Computed values

In$_{3}$Ga$_{3}$STe$_{5}$, neutral tellurium antisite on the sulfur site (TeS) in a sheet, periodic cell with 60 atoms; DFT-PBEsol; computed widest DOS gap near the Fermi level E$_{F}$: 1.202 eV; computed ε(lowest unoccupied) − ε(highest occupied): 1.202 eV
LuSc$_{5}$IrO$_{12}$ (P1, #1); DFT-r2SCAN (remark: doubtful); hole effective mass (harmonic mean over directions): 2.513 m_e